DFT results

Crystal  Space group  Theory  Mixing enthalpy with respect to R3m B2NP and R3m B2NAs [meV atom⁻¹]
B4N2AsP  #6  PBEsol  7.427